First-principles data

- H2 on unpassivated AlN(10-10), coverage 1.08 per nm², reacted: split into H (on N) and H (on Al), 1 H-H bond opened: ωB97M-V//r2SCAN+rVV10 (remark: not checked against measurements; other products may be lower) reactive adsorption energy from the gas (negative if exothermic) -1.40 eV
- gas-phase dissociative electron attachment e⁻ + Me2SO → CH3S(O)CH2 + H⁻, parent molecule: dimethyl sulfoxide: ωB97M-V//ωB97X-D3(BJ) (remark: not checked against measurements) thermochemical threshold energy at 0 K 3.56 eV
- O_i in a-In-Ga-Zn-O (In:Ga:Zn = 1:1:2), at a site where it rests at charge 0 as a peroxide ion, with O bonded to Ga at 1.90 Å, In at 2.47 Å, and O bonded to Ga at 1.89 Å, Zn at 2.03 Å, Fermi level at the conduction band minimum, against ½O2: HSE06 (relaxed in HSE06) (remark: a learned potential made the glass; not checked against measurements, and a related check on crystals missed; one site in one model; a lower form of another sort isn't counted) formation energy (charge -1) 0.98 eV
- am-InGaZnO4 with a surface OH concentration of 6.9 per nm², surface O atom (bonded to H, Ga and Zn, and to Mo of the adsorbate; 0.3 Å below the adsorbate-free surface's top heavy atom) beside intact adsorbed MoO2Cl2, coverage 0.86 × 10¹⁴ cm⁻²: HSE06 ΔSCF on r2SCAN+rVV10 geometries (remark: its lab check passed, but had no case like this; one small patch, and a learned potential made the glass; the surface is metastable, as it has a lower form; partly dissociated, with a bond stretched by over 18%; at best metastable, as a reacted form is lower; a bond of the surface opens) core-level O 1s binding energy (from the vacuum level of the adsorbate-free surface, calibrated to one measured line) 536.93 eV, core-level O 1s binding-energy shift (relative to the substrate's own line) 2.39 eV
- amorphous TiO2 film surface with an areal OH density of 4.1/nm², reaction Ru(tmm)(CO)3 → Ru(tmm)(CO)2* + CO (Ru(tmm)(CO)3 = tricarbonyl(trimethylenemethane)ruthenium) at a full inhibitor layer of butanethiol (bound by BuSH + OH* → C4H9S* + H2O; 2.7 per nm²), at a gas pressure of 10 Pa, in a 1.46 nm² simulation cell: transition-state theory on HSE06-D3(BJ)//r2SCAN+rVV10 (remark: not checked against measurements; one patch of a glass that a learned potential made; with estimated vibrations) log10 of the rate constant of the reaction from the adsorbed state in s⁻¹ (250 °C) -6.8
- second TS of F⁻-induced Ge–Si bond scission in aqueous Ge(SiH3)2(OH)-SiH3 (a molecular model of SiGe), 3 further explicit waters, etchant at 1 mol/L, associative path; at this point: Ge-Si breaks: ωB97M-V/SMD//B3LYP-D4 Ge-Si Wiberg bond order (bond to the leaving group) 0.22, intrinsic atomic orbital charge on the central Ge 0.81 e, intrinsic atomic orbital charge on the leaving Si -0.22 e
- amorphous HfO2 film surface with an areal OH density of 6.7/nm², full inhibitor layer of ethanol (bound by EtOH + OH* → C2H5O* + H2O), 1.19 nm² supercell, coverage of 5.9 molecules/nm²: r2SCAN+rVV10 (remark: this method missed its lab check on layers' densities and losses; one patch of a glass that a learned potential made) mean reaction energy per molecule -0.12 eV, reaction energy of putting back the most weakly held molecule 0.05 eV
- amorphous phase of In-Ga-Zn-O with 3:1:2 cation stoichiometry, In atom (bonded to 5 O at 2.09 to 2.23 Å), pristine structure from quench run 1: r2SCAN with semicore states (remark: such values missed their lab check, which had only other elements; a learned potential made the glass) quadrupole coupling C_Q of ¹¹⁵In 315 MHz
- PhSH adsorbed on hydroxylated monoclinic ZrO2(-111), with 4.5 bridging OH per nm², molecular adsorption, coverage 0.75 nm⁻²: r2SCAN+rVV10 (remark: at best metastable, as a reacted form is lower in r2SCAN+rVV10) deformation energy of the surface 0.10 eV, deformation energy of the adsorbate 0.01 eV, interaction energy of the deformed adsorbate and surface -1.22 eV, nonlocal dispersion term of the adsorption energy -0.47 eV
- zinc-blende GeSi (space group F-43m), Pd on Ge's site: r²SCAN unpaired electrons (charge 0) 0.0, unpaired electrons (charge -1) 1, unpaired electrons (charge -2) 0.0, local moment on the Pd atom (charge -1, in its PAW sphere) 0.20 μB
- the gas-phase dissociative electron attachment e⁻ + TeCl(OEt) → Te(OEt) + Cl⁻: r2SCAN-D4//ωB97X-D3(BJ) (remark: not checked against measurements) thermochemical threshold energy at 0 K -0.80 eV
- Ni substituting for Al at the metastable form of the coincidence interface of NiAl(110) with N-terminated wurtzite AlN(000-1), antisite areal density 1/0.93 nm⁻², 8:11 coincidence-site supercell, twisted by 12.4°, with 3.7% and -2.7% strain on AlN: GGA-PBEsol (remark: the same calculation in r2SCAN missed its lab check; an idealized interface, with no sites tried inside the AlN; the clean interface may be only metastable; the conductor would break within itself first; the fracture surfaces are metastable) Rice-Wang change in the work of separation per antisite atom (negative if embrittling) (antisite atom on the NiAl fracture surface) 0.19 eV
- sinoite (disilicon dinitride oxide), silicon vacancy (VSi), overall spin moment 0 μB when the defect charge is 0, 1 μB when it is -1, metastable arrangement when it is -1: r²SCAN (remark: one charge is never the lowest (negative U); such values missed their lab check) emission width at 0 K (electron capture at charge 0) 0.68 eV, emission width at 0 K (hole capture at charge -1) 0.64 eV
- the reaction OSiO* → SiO* + O* on Si-terminated tetragonal MoSi2(112): rev-vdW-DF2 (remark: not checked against measurements; the surface itself rearranges) reaction energy (each species adsorbed separately) 0.64 eV
- gaseous CF3OCHF2, name: difluoromethyl trifluoromethyl ether: binary-encounter-Bethe (BEB) theory on Hartree-Fock orbitals with an ωB97M-V threshold (remark: not checked against measurements) electron-impact ionization rate coefficient (Maxwellian electrons, kT = 2 eV) 1.1e-17 m³/s, electron-impact ionization rate coefficient (Maxwellian electrons, kT = 3 eV) 2.1e-16 m³/s, electron-impact ionization rate coefficient (Maxwellian electrons, kT = 5 eV) 2.8e-15 m³/s, electron-impact ionization rate coefficient (Maxwellian electrons, kT = 10 eV) 2.8e-14 m³/s
- an O vacancy near the interface of amorphous SiO2 on amorphous InGaZnO4, 1.3 Å into the amorphous InGaZnO4 from interface 1, total charge +1, reaction: H in the O vacancy → the vacancy + H on a nearby anion: HSE06 + transition-state theory with a kT/h prefactor (remark: one path at one site in one model; not checked against measurements) log10 of the zero-point-corrected forward rate per second (at 125 °C) -5.4, log10 of the zero-point-corrected forward rate per second (at 400 °C) 2.3